According to r²SCAN, Y2ScRhGa3Si2 [Amm2] has a mean interband ε2 from 800 to 2500 nm of 18.